According to r²SCAN, GeTe2 in Fdd2 ((001)-plane biaxial strain: +1.5%) has a lattice parameter a of 13.78 Å, a cell length b of 26.34 Å, a lattice parameter c of 7.707 Å, a ρ of 4.670 g/cm³, a mean NN distance of 2.601 Å and a minimum first-shell coordination distance d_min of Ge of 2.594 Å.